Ag2SnTe2S [Cmc21] by r2SCAN+rVV10 → density 5.80 g/cm³, energy above competing phases 70 meV/atom, cohesive energy 3.12 eV/atom
Al2FeWSi2 [F222, #22] by HSE06 → calculated least direct gap 1.59 eV, calculated band gap with spin-orbit coupling 1.36 eV
Rb2Th4SbO24As5 [C2, #5] by r2SCAN → shear modulus 38 GPa, Young's modulus 98 GPa
CrNiO2 (11-1) [P2_1/m, #11] by r2SCAN → surface energy 1.10 J/m²
CdLiKTe2 [Cmc2_1, #36] by HSE06 → calculated least direct gap 2.25 eV
K2B4N5H [P2_1/c, #14] by r2SCAN → density 1.95 g/cm³, cohesive energy 5.42 eV/atom
BeZn3O4 (230) [Pmn2_1, #31] by r2SCAN → surface energy 1.21 J/m²
HfS [Fm-3m] by r2SCAN → density 10.25 g/cm³, energy above competing phases 445 meV/atom, cohesive energy 5.90 eV/atom, states at Fermi level 0.58 per eV per atom
CuMgO4H4 (10-3) [P2_1/c, #14] by r2SCAN+U+rVV10 (remark: perhaps lowered by a distortion) → surface energy 0.69 J/m²
SrPd3Se4 [Pm-3n] by r2SCAN → calculated band gap 0.00 eV
Mg4CdTe5 [I-4] by an optimally tuned hybrid with spin-orbit coupling → calculated band gap 3.43 eV
zircon gadolinium vanadate by HSE06 → calculated least direct gap 4.52 eV
HfRu2Si [Fm-3m, #225] by r2SCAN+rVV10 → volume 14.4 Å³ per atom
SnMgNaKSe4 [C2/c, #15] by r2SCAN+rVV10 → volume 28.6 Å³ per atom
Tl2SrO4 [Pnma] by HSE06 → calculated band gap 1.19 eV
hcp Cd [P63/mmc], (10-10) surface by r2SCAN+rVV10 → surface energy 0.78 J/m² [observed: Cd (phase not stated): mean surface energy 0.675 J/m² (563 to 573 K)]
WPd8 [I4/mmm], (100) surface by r2SCAN → work function 4.76 eV
Pd2O3 [Cmmm] by r2SCAN → density 7.62 g/cm³, cohesive energy 3.85 eV/atom, states at Fermi level 0.296 per eV per atom
Mg3NF3 [Pm-3m] by G0W0@r2SCAN, before the exciton → calculated band gap by G0W0, before the exciton 7.12 eV
Pd15EuSe32 [P1, #1] by r2SCAN+rVV10 (remark: the magnetic order is undecided) → net magnetic moment 0.15 μB per atom
TiCrN2 [R-3m, #166] by r2SCAN → density 5.79 g/cm³, energy above competing phases 29 meV/atom, cohesive energy 5.81 eV/atom, states at Fermi level 0.25 per eV per atom
Al3BeZr2 [R-3m, #166] by r2SCAN → formation energy -0.52 eV per atom
SrRb2Sb4O12 [R-3, #148] by r2SCAN+rVV10 → density 5.34 g/cm³, energy above competing phases 4 meV/atom, cohesive energy 4.53 eV/atom
Ni3H2N8O24 [P2_1/c, #14] by r2SCAN+U+rVV10 → density 2.76 g/cm³, energy above competing phases 11 meV/atom
CuC2N3 [Cmcm] by the study of doping limits (r2SCAN+rVV10, against HSE06's band edges) → n-type doping limit below the conduction-band bottom 0.62 eV, p-type doping limit above the valence-band top 0.48 eV
Al2Be3C3 [Cm, #8] by r2SCAN → bulk modulus 178 GPa
VPaO5 (100) [Pbcm, #57] by PBEsol → surface energy 0.79 J/m²
WMoO6 [R3m], (11-20) surface by r2SCAN → surface energy 0.75 J/m²
AlBeNd3S7 [P6_3, #173] by r2SCAN → volume 22.2 Å³ per atom
Mg2NbN3 [C2/m] by r2SCAN → density 4.88 g/cm³, energy above competing phases 17 meV/atom, cohesive energy 5.26 eV/atom
AlZnCu4 [Pmmn, #59] by r2SCAN → density 7.89 g/cm³, energy above competing phases 2 meV/atom, cohesive energy 3.61 eV/atom, states at Fermi level 0.29 per eV per atom
VAg3S4 [Pmn2_1, #31] by r2SCAN+rVV10 → volume 21.6 Å³ per atom